At the HSE06 level, Pd on Al's site in alpha-Al2O3 in R-3c (charge -2, spin 1/2, about C1 symmetry, nucleus: O with 3 Al at 1.75 to 1.87 Å and 1 Pd at 2.13 Å, 2.13 Å from the atom with the most spin) shows a PAW-sphere p spin population of the atom of 0.011 electrons.

According to HSE06, the complex formed by Zn at the Al position and an Al vacancy defect in AlN (charge 0, spin 1, about Cs symmetry, nucleus: N with 3 Al at 1.88 to 1.90 Å, 3.55 Å from the atom with the most spin, mean of 2 alike) (remark: the ground state is unsure; may be spin-contaminated) has a PAW-sphere p spin population of the atom of 0.522 electrons.

According to HSE06, the complex formed by Cu at the Zn position and S at the O position in ZnO (charge +1, spin 1, about Cs symmetry, nucleus: O with 1 Cu at 1.88 Å and 3 Zn at 1.98 to 2.02 Å, 1.88 Å from the atom with the most spin, mean of 2 alike) has a PAW-sphere p spin population of the atom of 0.133 electrons.

According to HSE06, the complex formed by B on a lattice site and N on a lattice site in cubic C in Fd$\bar{3}$m (charge -1, spin 1/2, about Cs symmetry, nucleus: N with 2 C at 1.45 Å and 1 B at 1.52 Å, part of the defect, 2.0 Å from the atom with the most spin) has a PAW-sphere p spin population of the atom of 0.149 electrons.

At the HSE06 level, the complex formed by Sn at the Ga position and interstitial O in monoclinic Ga$_{2}$O$_{3}$ (charge 0, spin 1/2, on the Ga site with 6 O at a mean 2.00 Å, about C1 symmetry, nucleus: O with 3 Ga at 1.84 to 1.93 Å, 2.15 Å from the atom with the most spin) (remark: this charge is never the stable one) shows a PAW-sphere p spin population of the atom of 0.146 electrons.

According to HSE06, the complex formed by Si at the Hf position and Si at the Hf position in ferroelectric orthorhombic HfO$_{2}$ (charge -1, spin 1/2, about C1 symmetry, nucleus: O with 1 Si at 1.65 Å and 2 Hf at 2.19 to 2.21 Å, 1.65 Å from the atom with the most spin) (remark: this charge is never the stable one; the electron may be partly the host's own) has a PAW-sphere p spin population of the atom of 0.053 electrons.

According to HSE06, Co on La's site in hexagonal La2O3 in P-3m1 (charge +3, spin 5/2, about Cs symmetry, nucleus: O with 1 Co at 1.83 Å and 3 La at 2.40 to 2.44 Å, 1.83 Å from the atom with the most spin) (remark: a lower, rearranged state exists) has a PAW-sphere p spin population of the atom of 0.295 electrons.

According to HSE06, the complex formed by Al at the Si position and a K interstitial defect in α-quartz SiO$_{2}$ in P3$_{2}$21 (charge +1, spin 1/2, about C1 symmetry, nucleus: O with 2 Si at 1.61 to 1.63 Å, 4.84 Å from the atom with the most spin) (remark: HSE06, which gave the structure, may spread the hole too far) has a PAW-sphere p spin population of the atom of 0.013 electrons.

According to HSE06, the complex formed by O at the N position and a N vacancy defect in GaN (charge +1, spin 1/2, about Cs symmetry, nucleus: O with 4 Ga at 1.97 to 2.10 Å, part of the defect, 2.1 Å from the atom with the most spin) has a PAW-sphere p spin population of the atom of 0.042 electrons.

According to HSE06, Tc at the Ti position in antiferrodistortive TiSrO$_{3}$ (charge +1, spin 1, about C1 symmetry, nucleus: O with 1 Tc at 1.97 Å, 1 Ti at 1.99 Å and 2 Sr at 2.69 to 2.70 Å, 1.97 Å from the atom with the most spin) (remark: some of the distortion may be the host's own) has a PAW-sphere p spin population of the atom of 0.070 electrons.

According to HSE06, the complex formed by Ti at the Hf position and Y at the Hf position in tetragonal HfSiO$_{4}$ in I4$_{1}$/amd (charge 0, spin 1/2, about C1 symmetry, nucleus: O with 1 Si at 1.67 Å, 1 Ti at 2.18 Å and 1 Y at 2.33 Å, with the most spin) has a PAW-sphere p spin population of the atom of 0.436 electrons.

At the HSE06 level, vanadium (V, which isn't a vacancy) on Zr's site in monoclinic ZrO2 in P21/c (charge -1, spin 1, about C1 symmetry, nucleus: O with 3 Zr at 2.13 to 2.26 Å and 1 V at 2.19 Å, 2.19 Å from the atom with the most spin) shows a PAW-sphere p spin population of the atom of -0.002 electrons.

According to HSE06, the complex formed by C at the B position and a B vacancy defect in c-BN (charge -1, spin 1/2, about Cs symmetry, nucleus: N with 3 B at 1.47 to 1.48 Å, 2.75 Å from the atom with the most spin, mean of 2 alike) has a PAW-sphere p spin population of the atom of 0.057 electrons.

At the HSE06 level, Cd at the Si position in beta-Si$_{3}$N$_{4}$ (charge -1, spin 1/2, about Cs symmetry, nucleus: N with 2 Si at 1.73 Å and 1 Cd at 2.14 Å, with the most spin) shows a PAW-sphere p spin population of the atom of 0.495 electrons.

At the HSE06 level, the complex formed by Ga at the Mg position and Li at the Mg position in MgO (charge +1, spin 1/2, about Cs symmetry, nucleus: O with 5 Mg at 2.06 to 2.10 Å and 1 Li at 2.10 Å, 2.98 Å from the atom with the most spin, mean of 2 alike) (remark: HSE06, which gave the structure, may spread the hole too far) shows a PAW-sphere p spin population of the atom of 0.048 electrons.

According to HSE06, the complex formed by N at the O position and Sr at the Hf position in ordered Hf$_{0.5}$Zr$_{0.5}$O$_{2}$ in Pc (polar orthorhombic phase, Hf and Zr in alternate (001) planes, charge 0, spin 1/2, on the O site with 2 Hf and 1 Zr at a mean 2.11 Å, about C1 symmetry, nucleus: O with 1 N at 1.38 Å, 2 Zr at 2.26 to 2.35 Å and 2 Hf at 2.37 to 2.64 Å, 1.38 Å from the atom with the most spin) has a PAW-sphere p spin population of the atom of 0.114 electrons.